Computed values

[r2SCAN+rVV10 shifted to the HSE06 gap] Rb4H2IBr [P2/m]: b-axis refractive index at 589 nm = 1.68, refractive index at 589 nm in a direction 3° from the a axis = 1.68, refractive index at 589 nm nearly normal to the ab plane = 1.70
[r2SCAN+rVV10] Ca3P2 [P-3m1]: heat of formation = -1.32 eV per atom; vs lab value: Ca3P2 (phase not stated): formation enthalpy -506 kJ/mol (single crystal, 298 K)